formula  symmetry  case  functional  result
alpha-arsenic selenide  -  Ti(i)  DD-RSH-CAM  nearest-neighbour Ti–Se distance, charge state +3 2.48 Å; nearest-neighbour Ti–Se distance, charge state +2 2.67 Å; nearest-neighbour Ti–Se distance, charge state 0 2.39 Å; nearest-neighbour Ti–Se distance, charge state -1 2.46 Å; nearest-neighbour Ti–Se distance, charge state -2 2.42 Å
wurtzite CdSe  P63mc  Ti on Cd's site  DFT-HSE06  nearest-neighbour Ti–Se distance, charge state +2 2.41 Å; Ti displacement from the ideal lattice site, charge state +2 0.01 Å; nearest-neighbour Ti–Se distance, charge state +1 2.51 Å; Ti displacement from the ideal lattice site, charge state +1 0.01 Å; nearest-neighbour Ti–Se distance, charge state 0 2.60 Å; Ti displacement from the ideal lattice site, charge state 0 0.02 Å